[DFT-r2SCAN] an O dangling bond (backed by one Si) with Cl in place of the O near the interface of SiO2 on Si0.75Ge0.25(001) strained to Si, 5.4 Å into the amorphous SiO2 from interface 1 (remark: one site in one model; shallow levels aren't counted): stable charge state q for E_F anywhere in the Si0.75Ge0.25 band gap = 0.00 e